compound; symmetry; system; method; remark; result
CoMn4Li7O12; C2; -; PBEsol; not the ground state; largest spin moment on one atom 3.055 μB
Co4Li4PAs3; Amm2; -; PBEsol; -; density of states within about 0.4 eV of the Fermi level 0.610 states/eV per atom
TaMoS4; P-6m2; +1.5% biaxial strain in the (0001) plane, other dimensions held; PBEsol+SOC; -; density of states within about 0.2 eV of the Fermi level 0.383 states/eV per atom
Ni2FeMn; I-4m2; uniaxial [100] strain of +1.5%, laterally clamped; PBEsol; not the ground state; "density of states within about 0.2 eV of the Fermi level 1.556 states/eV per atom; mean Fermi velocity 2.116 10⁵ m/s; spin polarisation near the Fermi level -1.20 %; largest spin moment on one atom 1.027 μB; energy relative to the unstrained cell 2.514 meV/atom; uniaxial stress, positive in tension 4.944 GPa"